mBJ predicts that BaMgAg2Ta2O8 (space group P-3) (remark: doubtful) has a hole effective mass m$_h$* harmonically averaged over directions of 2.752 m_0. PBEsol gives tetragonal AgInSiSe$_4$ (space group I$\bar{4}$, No. 82) a hole effective mass m$_h$* harmonically averaged over directions of 0.349 m_0, an arithmetic mean of the Voigt and Reuss shear moduli of 19.26 GPa, a Hill-averaged Young's modulus of 48.85 GPa, an elastic stiffness c11 of 52.17 GPa and an elastic stiffness c12 of 27.52 GPa. GLLB-SC gives cubic TiPdPb (space group F$\bar{4}$3m, No. 216) a hole effective mass m$_h$* harmonically averaged over directions of 0.702 m_0. PBEsol predicts that monoclinic KH$_2$PO$_3$S (space group Cm, No. 8) (+3% (001) biaxial strain, out-of-plane dimension fixed) (remark: doubtful) has a hole effective mass m$_h$* harmonically averaged over directions of 7.660 m_0. r2SCAN gives CsTaAs2O8 (space group C2/m) (+1% biaxial strain in the (010) plane) (remark: doubtful) a hole effective mass m$_h$* harmonically averaged over directions of 4.198 m_0. r²SCAN+D4 gives rhombohedral CH$_6$F$_6$N$_3$Sb (space group R$\bar{3}$m, No. 166) (remark: doubtful) a hole effective mass m$_h$* harmonically averaged over directions of 6.162 m_0. r2SCAN gives orthorhombic NaLi$_3$ZrSe$_2$S$_2$ (space group Cmm2, No. 35) (remark: doubtful) a hole effective mass m$_h$* harmonically averaged over directions of 1.811 m_0. r²SCAN+SOC gives monoclinic C$_{10}$H$_{10}$Br$_2$N$_2$Pd (space group C2/m, No. 12) a hole effective mass m$_h$* harmonically averaged over directions of 4.827 m_0.